DFT results

| formula | case | method | remark | result |
|---|---|---|---|---|
| the gas-phase dissociative ionization e⁻ + SiH3(NC4H8) → SiH3⁺ + NC4H8 + 2 e⁻ | ligand: pyrrolidino | ωB97M-V//ωB97X-D3(BJ) | not checked against measurements | thermochemical onset at 0 K 11.77 eV |
| niobium segregated at the Mo(001)∥TiN(001) coincidence interface | A = 0.79 nm² per solute, coincidence lattice of 8:9 surface meshes, azimuthal rotation 45°, TiN strained by -0.7% and -0.7% | r²SCAN | this method missed its lab check; an idealized interface, with no sites tried inside the TiN; may not be fully relaxed | change in ideal work of separation per segregant atom, Rice-Wang thermodynamic model, segregant on the Mo fracture surface (negative if embrittling) 0.33 eV; ΔW_sep (solute on the Mo fracture surface) 0.07 J m⁻² |
| molecular O2 interstitial defect in a-Ga2O3 | charge -2, as a peroxide ion, with O bonded to Ga at 1.92 Å, Ga at 2.07 Å, and O bonded to Ga at 2.02 Å, Ga at 2.04 Å | r²SCAN | a learned potential made the glass | distance between the two bonded oxygen atoms 1.461 Å; highest harmonic wavenumber of the defect with the host atoms frozen 922 cm⁻¹; ⟨q_Bader⟩ of those O atoms -0.71 e |
| gas-phase DEA reaction NbO(OH) + e⁻ → Nb(OH) + O⁻ | - | PBE0-D3(BJ)//ωB97X-D3(BJ) | not checked against measurements | thermochemical onset at 0 K 5.87 eV |